{"compound": "CaNiBN", "space_group": "P4/nmm", "method": "DFT-r2SCAN", "remark": "metallic, and in good metals electrons carry most of the heat", "electronic thermal conductivity by Wiedemann Franz at 300 K [W/(m K)]": 15, "bulk over shear modulus": 1.71, "longitudinal sound speed [km/s]": 7.49, "transverse sound speed [km/s]": 4.29, "mean sound speed [km/s]": 4.77, "Debye temperature [K]": 626, "minimum lattice thermal conductivity [W/(m K)]": 1.7}
{"compound": "Pt7Cu intermetallic", "space_group": "Fm-3m", "method": "DFT-r2SCAN", "remark": "metallic, and in good metals electrons carry most of the heat", "electronic thermal conductivity by Wiedemann Franz at 300 K [W/(m K)]": 76, "bulk over shear modulus": 3.42, "longitudinal sound speed [km/s]": 4.26, "transverse sound speed [km/s]": 1.96, "mean sound speed [km/s]": 2.20, "Debye temperature [K]": 267, "minimum lattice thermal conductivity [W/(m K)]": 0.75}
{"compound": "nickel aluminum arsenide (Ni5AlAs)", "space_group": "P4/mmm", "method": "DFT-r2SCAN", "remark": "metallic, and in good metals electrons carry most of the heat", "electronic thermal conductivity by Wiedemann Franz at 300 K [W/(m K)]": 62, "bulk over shear modulus": 2.13, "longitudinal sound speed [km/s]": 6.23, "transverse sound speed [km/s]": 3.35, "mean sound speed [km/s]": 3.74, "Debye temperature [K]": 489, "minimum lattice thermal conductivity [W/(m K)]": 1.4}
{"compound": "TiNbMo6 intermetallic", "space_group": "Amm2", "method": "DFT-r2SCAN", "remark": "metallic, and in good metals electrons carry most of the heat", "electronic thermal conductivity by Wiedemann Franz at 300 K [W/(m K)]": 110, "bulk over shear modulus": 2.54, "longitudinal sound speed [km/s]": 6.24, "transverse sound speed [km/s]": 3.17, "mean sound speed [km/s]": 3.55, "Debye temperature [K]": 421, "minimum lattice thermal conductivity [W/(m K)]": 1.1}